Simulation summary

compound  space group  case  functional  result
luzonite AlAs4Ga3  P-43m  Al-site Pd, alloy with an ordered atomic arrangement  r2SCAN  distance from the Pd atom to its nearest neighbour, As (charge +2) 2.44 Å; displacement of the Pd atom from the lattice site (charge +2) 0.07 Å; distance from the Pd atom to its nearest neighbour, As (charge -2) 2.43 Å; displacement of the Pd atom from the lattice site (charge -2) 0.01 Å
Al4AsSb3  P-43m  Al-site Pd, alloy with an ordered atomic arrangement  DD-RSH-CAM  distance from the Pd atom to its nearest neighbour, As (charge +1) 2.46 Å; displacement of the Pd atom from the lattice site (charge +1) 0.26 Å; distance from the Pd atom to its nearest neighbour, As (charge 0) 2.47 Å; displacement of the Pd atom from the lattice site (charge 0) 0.28 Å; distance from the Pd atom to its nearest neighbour, As (charge -2) 2.48 Å; displacement of the Pd atom from the lattice site (charge -2) 0.14 Å
AlAs4In3  P-43m  Al-site Pd, alloy with an ordered atomic arrangement  r²SCAN+rVV10  distance from the Pd atom to its nearest neighbour, As (charge +2) 2.42 Å; displacement of the Pd atom from the lattice site (charge +2) 0.07 Å